Computed values

GeSb2Te4, sheet; r²SCAN (remark: doubtful); ionization energy 4.58 eV
kyawthuite (BiSbO4) (space group C2/c, #15), point defect Sb(Bi)^{0}, 36-atom cell, from the pure elements; GGA-PBEsol; defect formation enthalpy ΔHf -0.06 eV
(1 1 0)-oriented cubic LiAlF4 surface (space group P-43m, #215), 8.8 Å film; GGA-PBEsol; average nearest-neighbor distance ⟨dNN⟩ 1.717 Å; geometric slab thickness excluding atomic radii 8.595 Å; minimum atomic pair distance r_min 1.663 Å
InTe (space group I4/mcm), Br substituting for Te, under +1% of biaxial strain in the (001) plane, 1 in 16; GGA-PBE (remark: doubtful: it includes the strain energy of another functional's geometry); ΔE_sub -0.18 eV